Simulation summary

At the HSE level, interstitial H near the interface of SiO2 on Si(001) (model 2) (0.1 Å into the Si from interface 2, bonded to 2 Si at charge +1, bonded to 1 Si at charge -1) (remark: one site in one model; this method missed its lab check) shows an isotropic part of the 29Si hyperfine tensor at the atom with the largest spin, charge state 0 of -154.8 MHz. At the HSE level, an N dangling bond (backed by two Si) near the interface of nitrided SiO2 on Si0.75Ge0.25(110) strained to Si (0.2 Å from interface 2 on the Si0.75Ge0.25 side) (remark: one site in one model; the defect moves or rebonds away from this site; this method missed its lab check) shows an isotropic part of the 29Si hyperfine tensor at the atom with the largest spin, charge state 0 of -308.1 MHz. According to HSE, an O vacancy with added H near the interface of SiO2 on the polar faces of 4H-SiC (0.9 Å into the a-SiO2 from interface 1, (0001) Si face of 4H-SiC in contact with SiO2) (remark: one site in one model; the passivant doesn't stay bonded at the defect; this method missed its lab check) has an isotropic part of the 29Si hyperfine tensor at the atom with the largest spin, charge state +2 of -441.9 MHz. At the HSE level, a Si dangling bond (backed by three N) near the interface of SiO2 on Si3N4 (2.0 Å into the amorphous Si3N4 from interface 1) (remark: one site in one model; this method missed its lab check) shows an isotropic part of the 29Si hyperfine tensor at the atom with the largest spin, charge state 0 of -873.9 MHz.